HSE06 hybrid DFT predicts that (V_N + H) near the interface of GaN(0001) with overlying Al₂O₃ (distance from interface 1 4.1 Å, within GaN, (0001) Ga-face in contact with Al₂O₃) (remark: one site in one model; not checked against measurements) has a hydrogen binding energy (> 0 if bound) relative to the interstitial 5.1 Å within GaN, EF at the CBM of GaN of 1.60 eV.